Computed values

Q: What does DFT (r2SCAN) give for the vacancy-Te pair (VAs–TeAs) in zinc-blende GaAs (F-43m) (charge state +2) (remark: such values missed their lab check; one k-point can split like atoms by about 0.3 eV)?
A: The initial-state As 3d binding-energy shift from the perfect crystal (mean over 2 atoms 3.4 Å from the defect's centre) is 0.32 eV, the initial-state As 3d binding-energy shift from the perfect crystal (mean over 2 atoms 3.6 Å from the defect's centre) is 0.64 eV, the initial-state As 3d binding-energy shift from the perfect crystal (mean over 2 atoms 5.2 Å from the defect's centre) is 0.32 eV, the initial-state As 3d binding-energy shift from the perfect crystal (one atom 5.3 Å from the defect's centre) is 0.56 eV and the initial-state As 3d binding-energy shift from the perfect crystal (one atom 5.7 Å from the defect's centre) is 0.47 eV.